Computed values

According to a hydrogen-like model (on r2SCAN+rVV10's band mass), a substitutional copper impurity at the germanium site in PtGe2Te2I2Cl2 [#164] (remark: a hydrogen-like estimate) has a Cu's acceptor level above the valence-band top of 0.00 eV and a defect's deepest level, from the nearer band edge of 0.00 eV.